When the (H(i)–Ag(Zn)) defect complex in zinc-blende ZnS in F-43m (most stable geometry for each charge state) is calculated with HSE06 (remark: the pair may not be bound; not checked against measurements), the algebraically smallest eigenvalue of Pij, the elastic dipole tensor, in the -2 charge state with EF at the valence-band edge (positive if the crystal expands) is 4.9 eV, the intermediate principal component of the defect elastic dipole in charge state -2, Fermi energy at the valence-band maximum, positive for a defect that expands the host is 6.3 eV and the P1 in the -2 charge state for EF = Ev (elastic dipole principal values ordered P1 ≥ P2 ≥ P3, positive for dilatation of the crystal) is 7.6 eV.
We ran r2SCAN on the (Ti(Ga)–Li(Ga)) defect complex in beta-Ga2O3 in C2/m (most stable geometry for each charge state) (remark: the supercell may bias an open shell's anisotropy; not checked against measurements) and found that its minimum principal component of the elastic dipole tensor for q = 0 (positive = expansive) is 0.3 eV, its intermediate eigenvalue of the elastic dipole tensor in charge state 0 (positive for lattice expansion) is 2.2 eV and its maximum eigenvalue of the elastic dipole tensor Pij for q = 0 (positive = expansive) is 5.3 eV.
When the (Ti(Si)–Cl(C)) defect complex in 4H-SiC (most stable geometry for each charge state) is calculated with r2SCAN (remark: not checked against measurements), the algebraically smallest eigenvalue of Pij, the elastic dipole tensor, in the +2 charge state with EF at the valence-band edge (positive if the crystal expands) is 5.1 eV, the intermediate principal component of the defect elastic dipole in charge state +2, Fermi energy at the valence-band maximum, positive for a defect that expands the host is 29.4 eV and the P1 in the +2 charge state for EF = Ev (elastic dipole principal values ordered P1 ≥ P2 ≥ P3, positive for dilatation of the crystal) is 31.3 eV.
We ran HSE06 on the (Zr(Y)–F(O)) defect complex in cubic Y2O3 in Ia-3 (most stable geometry for each charge state) (remark: not checked against measurements) and found that its minimum principal component of the elastic dipole tensor for q = 0 (positive = expansive) is -2.9 eV, its intermediate eigenvalue of the elastic dipole tensor in charge state 0 (positive for lattice expansion) is 1.3 eV and its maximum eigenvalue of the elastic dipole tensor Pij for q = 0 (positive = expansive) is 3.8 eV.
We ran HSE06 on the (N(O)–Hf(Al)) defect complex in θ-Al2O3 (most stable geometry for each charge state) (remark: the supercell may bias an open shell's anisotropy; not checked against measurements) and found that its algebraically smallest eigenvalue of Pij, the elastic dipole tensor, in the -1 charge state with EF at the valence-band edge (positive if the crystal expands) is 13.6 eV, its intermediate principal component of the defect elastic dipole in charge state -1, Fermi energy at the valence-band maximum, positive for a defect that expands the host is 19.5 eV and its P1 in the -1 charge state for EF = Ev (elastic dipole principal values ordered P1 ≥ P2 ≥ P3, positive for dilatation of the crystal) is 20.9 eV.
We ran HSEsol on the (Li(Zn)–Li(Zn)) defect complex in ZnO (most stable geometry for each charge state) (remark: not checked against measurements) and found that its algebraically smallest eigenvalue of Pij, the elastic dipole tensor, in the -1 charge state with EF at the valence-band edge (positive if the crystal expands) is -3.8 eV, its intermediate principal component of the defect elastic dipole in charge state -1, Fermi energy at the valence-band maximum, positive for a defect that expands the host is -3.4 eV and its P1 in the -1 charge state for EF = Ev (elastic dipole principal values ordered P1 ≥ P2 ≥ P3, positive for dilatation of the crystal) is -2.8 eV.
When the (N(i)–Bi(Si)) defect complex in Si (most stable geometry for each charge state) is calculated with r2SCAN, the algebraically smallest eigenvalue of Pij, the elastic dipole tensor, in the +2 charge state with EF at the valence-band edge (positive if the crystal expands) is 2.2 eV, the intermediate principal component of the defect elastic dipole in charge state +2, Fermi energy at the valence-band maximum, positive for a defect that expands the host is 15.7 eV and the P1 in the +2 charge state for EF = Ev (elastic dipole principal values ordered P1 ≥ P2 ≥ P3, positive for dilatation of the crystal) is 23.6 eV.
When Al on Hf's site next to W on Hf's site in HfZrO4 in Pc (an ordered alloy, in its lowest form at each charge) is calculated with DD-r2SCAN (remark: not checked against measurements), the algebraically smallest eigenvalue of Pij, the elastic dipole tensor, in the +1 charge state with EF at the valence-band edge (positive if the crystal expands) is -18.5 eV, the intermediate principal component of the defect elastic dipole in charge state +1, Fermi energy at the valence-band maximum, positive for a defect that expands the host is -15.3 eV and the P1 in the +1 charge state for EF = Ev (elastic dipole principal values ordered P1 ≥ P2 ≥ P3, positive for dilatation of the crystal) is -1.2 eV.
When the (Zr(In)–Zn(In)) defect complex in bixbyite In2O3 in Ia-3 (most stable geometry for each charge state) is calculated with HSE06 (remark: the supercell may bias an open shell's anisotropy; not checked against measurements), the algebraically smallest eigenvalue of Pij, the elastic dipole tensor, in the +1 charge state with EF at the valence-band edge (positive if the crystal expands) is -4.9 eV, the intermediate principal component of the defect elastic dipole in charge state +1, Fermi energy at the valence-band maximum, positive for a defect that expands the host is -3.3 eV and the P1 in the +1 charge state for EF = Ev (elastic dipole principal values ordered P1 ≥ P2 ≥ P3, positive for dilatation of the crystal) is -1.6 eV.
When the (Mg(Si)–C(Si)) defect complex in α-quartz SiO2 in P3221 (most stable geometry for each charge state) is calculated with HSE06 (remark: not checked against measurements), the algebraically smallest eigenvalue of Pij, the elastic dipole tensor, in the -2 charge state with EF at the valence-band edge (positive if the crystal expands) is -6.0 eV, the intermediate principal component of the defect elastic dipole in charge state -2, Fermi energy at the valence-band maximum, positive for a defect that expands the host is -3.4 eV and the P1 in the -2 charge state for EF = Ev (elastic dipole principal values ordered P1 ≥ P2 ≥ P3, positive for dilatation of the crystal) is 4.1 eV.
When the (Va(Ga)–Sn(Ga)) defect complex in GaAs (most stable geometry for each charge state) is calculated with r2SCAN, the algebraically smallest eigenvalue of Pij, the elastic dipole tensor, in the -1 charge state with EF at the valence-band edge (positive if the crystal expands) is -6.1 eV, the intermediate principal component of the defect elastic dipole in charge state -1, Fermi energy at the valence-band maximum, positive for a defect that expands the host is -0.4 eV and the P1 in the -1 charge state for EF = Ev (elastic dipole principal values ordered P1 ≥ P2 ≥ P3, positive for dilatation of the crystal) is 0.2 eV.
We ran r2SCAN on the (N(O)–Ca(La)) defect complex in rhombohedral LaAlO3 in R-3c (most stable geometry for each charge state) (remark: rough, as the host's stress is far from linear; depends on the cell's size; not checked against measurements) and found that its algebraically smallest eigenvalue of Pij, the elastic dipole tensor, in the +4 charge state with EF at the valence-band edge (positive if the crystal expands) is 0.9 eV, its intermediate principal component of the defect elastic dipole in charge state +4, Fermi energy at the valence-band maximum, positive for a defect that expands the host is 17.5 eV and its P1 in the +4 charge state for EF = Ev (elastic dipole principal values ordered P1 ≥ P2 ≥ P3, positive for dilatation of the crystal) is 29.9 eV.
We ran HSE06 on the (C(i)–Be(C)) defect complex in C in Fd-3m (most stable geometry for each charge state) (remark: the spin is unsure) and found that its algebraically smallest eigenvalue of Pij, the elastic dipole tensor, in the -2 charge state with EF at the valence-band edge (positive if the crystal expands) is 8.1 eV, its intermediate principal component of the defect elastic dipole in charge state -2, Fermi energy at the valence-band maximum, positive for a defect that expands the host is 43.3 eV and its P1 in the -2 charge state for EF = Ev (elastic dipole principal values ordered P1 ≥ P2 ≥ P3, positive for dilatation of the crystal) is 68.2 eV.
We ran HSE06 on the (Hf(Al)–Ca(Al)) defect complex in AlN (most stable geometry for each charge state) (remark: not checked against measurements) and found that its algebraically smallest eigenvalue of Pij, the elastic dipole tensor, in the -1 charge state with EF at the valence-band edge (positive if the crystal expands) is 16.8 eV, its intermediate principal component of the defect elastic dipole in charge state -1, Fermi energy at the valence-band maximum, positive for a defect that expands the host is 35.8 eV and its P1 in the -1 charge state for EF = Ev (elastic dipole principal values ordered P1 ≥ P2 ≥ P3, positive for dilatation of the crystal) is 37.0 eV.
We ran HSEsol on the (Va(O)–In(Hf)) defect complex in monoclinic HfO2 in P21/c (most stable geometry for each charge state) (remark: the supercell may bias an open shell's anisotropy; not checked against measurements) and found that its algebraically smallest eigenvalue of Pij, the elastic dipole tensor, in the +2 charge state with EF at the valence-band edge (positive if the crystal expands) is -0.5 eV, its intermediate principal component of the defect elastic dipole in charge state +2, Fermi energy at the valence-band maximum, positive for a defect that expands the host is 2.0 eV and its P1 in the +2 charge state for EF = Ev (elastic dipole principal values ordered P1 ≥ P2 ≥ P3, positive for dilatation of the crystal) is 6.9 eV.
When Sb on Ge's site next to interstitial H in diamond-cubic Ge in Fd-3m (in its lowest form at each charge) is calculated with HSE06, the minimum principal component of the elastic dipole tensor for q = 0 (positive = expansive) is 5.7 eV, the intermediate eigenvalue of the elastic dipole tensor in charge state 0 (positive for lattice expansion) is 5.7 eV and the maximum eigenvalue of the elastic dipole tensor Pij for q = 0 (positive = expansive) is 8.7 eV.
We ran DD-r2SCAN on Ti(Al) in AlAs (most stable geometry for each charge state) (remark: not checked against measurements) and found that its minimum principal component of the elastic dipole tensor for q = 0 (positive = expansive) is 2.4 eV, its intermediate eigenvalue of the elastic dipole tensor in charge state 0 (positive for lattice expansion) is 2.4 eV and its maximum eigenvalue of the elastic dipole tensor Pij for q = 0 (positive = expansive) is 3.9 eV.
We ran DD-r2SCAN on Cd on Ga's site next to Zn on Ga's site in wurtzite GaN in P63mc (in its lowest form at each charge) (remark: the pair may not be bound; not checked against measurements) and found that its algebraically smallest eigenvalue of Pij, the elastic dipole tensor, in the -2 charge state with EF at the valence-band edge (positive if the crystal expands) is 12.8 eV, its intermediate principal component of the defect elastic dipole in charge state -2, Fermi energy at the valence-band maximum, positive for a defect that expands the host is 13.0 eV and its P1 in the -2 charge state for EF = Ev (elastic dipole principal values ordered P1 ≥ P2 ≥ P3, positive for dilatation of the crystal) is 17.6 eV.
We ran r2SCAN on Pd(Ga) in CuAu-I ordered InGaAs2 (ordered phase of the alloy, minimum-energy defect configuration at each q) (remark: the spin is unsure; not checked against measurements) and found that its algebraically smallest eigenvalue of Pij, the elastic dipole tensor, in the +1 charge state with EF at the valence-band edge (positive if the crystal expands) is -5.4 eV, its intermediate principal component of the defect elastic dipole in charge state +1, Fermi energy at the valence-band maximum, positive for a defect that expands the host is -4.8 eV and its P1 in the +1 charge state for EF = Ev (elastic dipole principal values ordered P1 ≥ P2 ≥ P3, positive for dilatation of the crystal) is 8.2 eV.
We ran DD-r2SCAN on the (H(i)–Si(In)) defect complex in InP (most stable geometry for each charge state) (remark: the pair may not be bound) and found that its algebraically smallest eigenvalue of Pij, the elastic dipole tensor, in the +2 charge state with EF at the valence-band edge (positive if the crystal expands) is -1.7 eV, its intermediate principal component of the defect elastic dipole in charge state +2, Fermi energy at the valence-band maximum, positive for a defect that expands the host is -1.3 eV and its P1 in the +2 charge state for EF = Ev (elastic dipole principal values ordered P1 ≥ P2 ≥ P3, positive for dilatation of the crystal) is 3.2 eV.
When the (Sc(Mg)–Li(Mg)) defect complex in MgO (most stable geometry for each charge state) is calculated with HSE06 (remark: not checked against measurements), the minimum principal component of the elastic dipole tensor for q = 0 (positive = expansive) is 2.8 eV, the intermediate eigenvalue of the elastic dipole tensor in charge state 0 (positive for lattice expansion) is 3.2 eV and the maximum eigenvalue of the elastic dipole tensor Pij for q = 0 (positive = expansive) is 3.4 eV.
We ran DD-r2SCAN on the (Sb(Sn)–Al(Sn)) defect complex in tetragonal rutile SnO2 (most stable geometry for each charge state) (remark: the supercell may bias an open shell's anisotropy; not checked against measurements) and found that its algebraically smallest eigenvalue of Pij, the elastic dipole tensor, in the +1 charge state with EF at the valence-band edge (positive if the crystal expands) is -21.2 eV, its intermediate principal component of the defect elastic dipole in charge state +1, Fermi energy at the valence-band maximum, positive for a defect that expands the host is -16.7 eV and its P1 in the +1 charge state for EF = Ev (elastic dipole principal values ordered P1 ≥ P2 ≥ P3, positive for dilatation of the crystal) is -3.9 eV.
We ran r2SCAN on the (Ge(Zr)–F(O)) defect complex in baddeleyite (ZrO2) (most stable geometry for each charge state) (remark: not checked against measurements) and found that its algebraically smallest eigenvalue of Pij, the elastic dipole tensor, in the +1 charge state with EF at the valence-band edge (positive if the crystal expands) is -7.4 eV, its intermediate principal component of the defect elastic dipole in charge state +1, Fermi energy at the valence-band maximum, positive for a defect that expands the host is -5.9 eV and its P1 in the +1 charge state for EF = Ev (elastic dipole principal values ordered P1 ≥ P2 ≥ P3, positive for dilatation of the crystal) is 5.4 eV.
When Pd(i) in tetragonal GeO2 (at the global minimum of its migration energy profile) is calculated with PBEsol (remark: not checked against measurements), the algebraically smallest eigenvalue of Pij, the elastic dipole tensor, in the +2 charge state with EF at the valence-band edge (positive if the crystal expands) is 15.9 eV, the intermediate principal component of the defect elastic dipole in charge state +2, Fermi energy at the valence-band maximum, positive for a defect that expands the host is 25.6 eV and the P1 in the +2 charge state for EF = Ev (elastic dipole principal values ordered P1 ≥ P2 ≥ P3, positive for dilatation of the crystal) is 40.2 eV.